compound & system & theory & remark & result \\
\hline
Si-N bond scission by aqueous H₃PO₄ in Si(NHSiH₃)₃-NH₂ (a model cluster for Si3N4) & associative attack at 1 molar etchant, with 3 more water molecules included explicitly & ωB97M-V/SMD//B3LYP-D4 & this method missed its lab check & ΔEel(separated reactants → reactant complex) -75.4 kJ/mol; electronic energy of TS1 (Si–O bond formation) relative to the isolated reactants -58.8 kJ/mol; first-intermediate (adduct) electronic energy relative to the free reactants -105.4 kJ/mol; electronic energy ΔE of the second TS (transfer of H) measured from the separated reactants -92.8 kJ/mol; electronic energy ΔE of intermediate 2 (adduct) referenced to the free reactants -115.7 kJ/mol; TS3 electronic energy (Si-N bond breaks, vs. free reactants) -82.5 kJ/mol \\
the aqueous cleavage of the Si-N bond of Si(NH2)2(OH)-NHSiH3 (a cluster model of silicon nitride) by HCl & 3 further explicit waters, etchant at 1 mol/L, its parts already together, associative path & ωB97M-V/SMD//B3LYP-D4 & this method missed its lab check & ΔEel(separated reactants → reactant complex) -95.7 kJ/mol; electronic energy of the first transition state (Si–O bond formation with 3 hydrogen transfers) with respect to the isolated reactants -38.0 kJ/mol; first-intermediate (adduct) electronic energy relative to the free reactants -157.4 kJ/mol; ΔE_elec of transition state TS2 (3-fold H transfer) vs. separated reactants -62.2 kJ/mol; electronic energy ΔE of intermediate 2 (adduct) referenced to the free reactants -131.4 kJ/mol; third-transition-state electronic energy ΔE measured from the isolated reactants (Si–Cl bond making) -63.4 kJ/mol \\
the aqueous cleavage of the Ga-O bond of Ga(OH)F(H2O)-OGa(OH)2(H2O) (a cluster model of Ga2O3) by acid hydrolysis with H3O⁺ & 3 further explicit waters, etchant at 1 mol/L, hydrolysis & ωB97M-V/SMD//B3LYP-D4 & this method missed its lab check; includes the metal's uptake of water; the metal may hold too few waters; forms with a further bridge, which can be much lower, were left out & ΔEel(separated reactants → reactant complex) -103.1 kJ/mol; electronic energy change from isolated reactants to the transition state for gallium–oxygen bond cleavage -59.1 kJ/mol; electronic energy change from the isolated reactants to the product complex -83.7 kJ/mol \\
the aqueous cleavage of the Si-Si bond of Si(SiH3)F2-SiH3 (a cluster model of silicon) by HF2⁻ & 3 further explicit waters, etchant at 1 mol/L, associative path & ωB97M-V/SMD//B3LYP-D4 & this method missed its lab check & ΔEel(separated reactants → reactant complex) -45.0 kJ/mol; first-intermediate (adduct) electronic energy relative to the free reactants -66.7 kJ/mol; electronic energy of the second transition state relative to the separated reactants (Si-F forms and H transfer) -35.7 kJ/mol; electronic energy ΔE of intermediate 2 (adduct) referenced to the free reactants -53.2 kJ/mol; electronic energy of the third transition state relative to the separated reactants (Si-Si breaks) -19.3 kJ/mol; electronic energy of the third intermediate relative to the separated reactants (with the bond broken and a new group on the center) -39.0 kJ/mol \\
Ge-H cleavage reaction between the OH⁻ anion and SiGe in aqueous media (cluster model: GeH(SiH₃)F-H) & associative attack at 1 molar etchant, with 3 more water molecules included explicitly & ωB97M-V/SMD//B3LYP-D4 & this method missed its lab check & ΔEel(separated reactants → reactant complex) -25.3 kJ/mol; first-intermediate (adduct) electronic energy relative to the free reactants -79.2 kJ/mol; Eel(INT2, bond cleaved, new group on the center) − Eel(separated reactants) 28.0 kJ/mol; electronic energy of the third saddle point (H transfer) relative to the separated-reactant limit 38.1 kJ/mol; electronic energy change from the isolated reactants to the product complex -72.6 kJ/mol \\
bond-breaking attack by two HF on the Si–C bond of the low-k SiOCH model cluster SiF₃–CH₃ in water & explicit solvation by 3 extra waters, 1 molar etchant in preassociated form, associative channel & ωB97M-V/SMD//B3LYP-D4 & this method missed its lab check & ΔEel(separated reactants → reactant complex) -18.6 kJ/mol; ΔEel(separated reactants → TS1, Si–F formation + H transfer) -9.0 kJ/mol; ΔE_elec of the intermediate (adduct) vs. separated reactants -27.2 kJ/mol; electronic energy of the second transition state relative to the separated reactants (Si-F forms, Si-C breaks and H transfer) 85.0 kJ/mol; electronic energy change from the isolated reactants to the product complex -141.6 kJ/mol \\
aqueous cleavage of the Si-Si bond of SiH3-SiH3 (a cluster model of silicon) by HF2⁻ with NH4⁺ & explicit solvation by 3 extra waters, 1 molar etchant in preassociated form, associative channel & ωB97M-V/SMD//B3LYP-D4 & this method missed its lab check & ΔEel(separated reactants → reactant complex) -17.1 kJ/mol; electronic energy of TS1 (Si–F bond formation) relative to the isolated reactants 31.2 kJ/mol; ΔE_elec of the intermediate (adduct) vs. separated reactants 19.3 kJ/mol; electronic energy of the second transition state relative to the separated reactants (Si-Si breaks and H transfer) 57.7 kJ/mol; electronic energy change from the isolated reactants to the product complex -123.4 kJ/mol \\
aqueous-phase oxidation of SiH(OH)₂-GeH₃ (a model cluster for SiGe) with H₂O₂ at the Si-Ge bond & explicit solvation by 3 extra waters, 1 molar etchant, oxidation in more than one elementary step & ωB97M-V/SMD//B3LYP-D4 & this method missed its lab check & ΔEel(separated reactants → reactant complex) -40.9 kJ/mol; ΔEel(separated reactants → TS1, Si–O formation + H transfer) 15.4 kJ/mol; first-intermediate (adduct) electronic energy relative to the free reactants 13.9 kJ/mol; ΔE_elec of transition state TS2 (2-fold H transfer) vs. separated reactants 18.9 kJ/mol; electronic energy ΔE of intermediate 2 (adduct) referenced to the free reactants -11.4 kJ/mol; electronic energy of the third transition state relative to the separated reactants (Ge-O forms, Si-Ge breaks, O-O breaks and H transfer) 35.3 kJ/mol \\
Si–N scission by OH⁻(aq) at Si(OH)₂-NH in cyclo-Si(OH)₂NH(SiH₂NH) (Si3N4 cluster model) & associative attack at 1 molar etchant, with 3 more water molecules included explicitly & ωB97M-V/SMD//B3LYP-D4 & this method missed its lab check & ΔEel(separated reactants → reactant complex) -78.8 kJ/mol; electronic energy of TS1 (Si–O bond formation) relative to the isolated reactants -33.4 kJ/mol; ΔE_elec of the intermediate (adduct) vs. separated reactants -85.4 kJ/mol; E_elec of transition state TS2 (Si–N cleavage with 2-fold H transfer) relative to the sum of the isolated reactant energies -74.5 kJ/mol; electronic energy change from the isolated reactants to the product complex -182.7 kJ/mol \\
the aqueous cleavage of the Sn-O bond of Sn(OH)3-OGa(OH)2(H2O) (a cluster model of an oxide of In, Ga, Zn or Sn, such as IGZO or ITO) by HF & 3 further explicit waters, etchant at 1 mol/L, a path on which the metal first binds the new group & ωB97M-V/SMD//B3LYP-D4 & this method missed its lab check; includes the metal's uptake of water; the metal may hold too few waters; forms with a further bridge, which can be much lower, were left out & ΔEel(separated reactants → reactant complex) -136.8 kJ/mol; electronic energy of TS1 (Sn–F bond formation) relative to the isolated reactants -87.5 kJ/mol; ΔE_elec (separated reactants → INT, bond intact, new metal-bound group other than H2O) -163.0 kJ/mol; second-step (Sn–O bond scission) transition-state electronic energy relative to the reactants at infinite separation -115.0 kJ/mol; electronic energy change from the isolated reactants to the product complex -148.1 kJ/mol \\
aqueous cleavage of the B-O bond of B(OH)2-OSi(OH)3 (a cluster model of borosilicate glass) by NH2OH (by its O) & associative attack at 1 molar etchant, with 3 more water molecules included explicitly & ωB97M-V/SMD//B3LYP-D4 & this method missed its lab check & ΔEel(separated reactants → reactant complex) -52.9 kJ/mol; electronic energy of TS1 (B–O bond formation) relative to the isolated reactants -33.7 kJ/mol; first-intermediate (adduct) electronic energy relative to the free reactants -69.0 kJ/mol; electronic energy ΔE of the second TS (transfer of H) measured from the separated reactants -13.1 kJ/mol; electronic energy ΔE of intermediate 2 (adduct) referenced to the free reactants -16.9 kJ/mol; TS3 electronic energy (B-O bond breaks, vs. free reactants) -15.9 kJ/mol \\
aqueous-phase Si-O bond-breaking reaction between the H₂PO₄⁻ anion and Si(OH)₃-OH & associative attack at 1 molar etchant, with 3 more water molecules included explicitly & ωB97M-V/SMD//B3LYP-D4 & this method missed its lab check & ΔEel(separated reactants → reactant complex) -55.4 kJ/mol; ΔEel(separated reactants → TS1, Si–O formation + H transfer) 4.4 kJ/mol; ΔE_elec of the intermediate (adduct) vs. separated reactants -20.8 kJ/mol; second-step (Si–O bond scission) transition-state electronic energy relative to the reactants at infinite separation -14.2 kJ/mol; electronic energy change from the isolated reactants to the product complex -62.4 kJ/mol \\
Si-N bond scission by aqueous HF in Si(NH₂)₂(OH)-NH₂ (a model cluster for Si3N4) & associative attack at 1 molar etchant, with 3 more water molecules included explicitly & ωB97M-V/SMD//B3LYP-D4 & this method missed its lab check & ΔEel(separated reactants → reactant complex) -68.1 kJ/mol; electronic energy of TS1 (Si–F bond formation) relative to the isolated reactants -44.7 kJ/mol; first-intermediate (adduct) electronic energy relative to the free reactants -116.0 kJ/mol; electronic energy ΔE of intermediate 2 (adduct) referenced to the free reactants -121.3 kJ/mol; second-step (Si–N bond scission) transition-state electronic energy relative to the reactants at infinite separation -82.9 kJ/mol; electronic energy change from the isolated reactants to the product complex -160.3 kJ/mol \\
aqueous-phase scission of the tungsten–oxygen bond in WO₂(OH)-OWO₂OH (a molecular model for WO₃) by the OH⁻ ion & extra explicit H2O: 3, etchant: 1 mol/L, reaction type: hydrolysis & ωB97M-V/SMD//B3LYP-D4 & this method missed its lab check; includes the metal's uptake of water; the metal may hold too few waters; forms with a further bridge, which can be much lower, were left out & ΔEel(separated reactants → reactant complex) -214.0 kJ/mol; electronic energy change from isolated reactants to the transition state for tungsten–oxygen bond cleavage -156.0 kJ/mol; electronic energy change from the isolated reactants to the product complex -167.5 kJ/mol \\
H₃O⁺-mediated Ga–N bond hydrolysis in Ga(OH)₂(H₂O)–NHGa(OH)₂(H₂O) (GaN cluster model) in aqueous solution & extra explicit H2O: 3, etchant: 1 mol/L, reaction type: hydrolysis & ωB97M-V/SMD//B3LYP-D4 & this method missed its lab check; includes the metal's uptake of water; the metal may hold too few waters; forms with a further bridge, which can be much lower, were left out & ΔEel(separated reactants → reactant complex) -111.9 kJ/mol; electronic energy change from isolated reactants to the transition state for gallium–nitrogen bond cleavage -37.1 kJ/mol; electronic energy change from the isolated reactants to the product complex -116.6 kJ/mol \\
aqueous Nb-O scission with HCl as the etching species (NbO(OH)₂-ONbO(OH)₂ cluster for Nb₂O₅) & 1 M pre-complexed etchant, +3 explicit H2O, new metal-ligand bond forms first & ωB97M-V/SMD//B3LYP-D4 & this method missed its lab check; includes the metal's uptake of water; the metal may hold too few waters; forms with a further bridge, which can be much lower, were left out & ΔEel(separated reactants → reactant complex) -105.6 kJ/mol; electronic energy of TS1 (Nb–Cl bond formation) relative to the isolated reactants -73.5 kJ/mol; Eel(INT1, bond intact, new non-water group on the metal) − Eel(separated reactants) -130.5 kJ/mol; ΔE_elec of transition state TS2 (2-fold H transfer) vs. separated reactants -68.7 kJ/mol; electronic energy change from separated reactants to the second intermediate, in which the metal has gained a ligand other than water and the bond is still intact -103.6 kJ/mol; TS3 electronic energy (Nb-O bond breaks, vs. free reactants) -65.3 kJ/mol \\